DFT results

r²SCAN+rVV10//rev-vdW-DF2 predicts that the BO(a) → B(a) + O(a) dissociation step on the Mo(110) facet (remark: not checked against measurements) has a reaction energy (each species adsorbed separately) of -0.32 eV.
r²SCAN+rVV10//rev-vdW-DF2 gives the decomposition of surface-bound CHCHCHC to surface-bound CCHCHC and hydrogen adatom on W(110) (remark: not checked against measurements) a reaction energy (each species adsorbed separately) of -0.47 eV.
r²SCAN+rVV10//rev-vdW-DF2 predicts that the conversion of SiI* + H* to HI* + Si* over IrSi(011) with Si termination (b the shortest axis, c the longest) (remark: not checked against measurements; an adsorbate has partly split) has a reaction energy (each species adsorbed separately) of 1.40 eV.
RPBE//rev-vdW-DF2 predicts that the reaction AlH(CH3CH(CH3)O)* → AlH* + CH3CH(CH3)O* on Al-terminated γ-TiAl(110) (remark: this method puts whole depositions too far uphill) has a reaction energy (each species adsorbed separately) of 0.27 eV.
optB88-vdW//rev-vdW-DF2 gives the elementary step SiBrCH3* + * → CH3* + SiBr* on tetragonal WSi2(112) with Si termination (remark: not checked against measurements) a reaction energy (each species adsorbed separately) of -0.13 eV.
rev-vdW-DF2 gives COOH(ads) → CO(ads) + OH(ads) on Mo5Si3(110) with Si termination (remark: not checked against measurements) a reaction energy (each species adsorbed separately) of -1.02 eV.
optB88-vdW//rev-vdW-DF2 gives the elementary step CO2* → CO* + O* on O-covered Ir(111) with 5.8 preadsorbed O atoms per nm² (surface cell area 1.03 nm²) (remark: not checked against measurements) a reaction energy (each species adsorbed separately) of -0.18 eV.
optB88-vdW//rev-vdW-DF2 predicts that the dissociation of adsorbed OH into adsorbed H and O on Al/Sc-terminated Al3Sc(111) (remark: not checked against measurements) has a reaction energy (each species adsorbed separately) of -1.21 eV.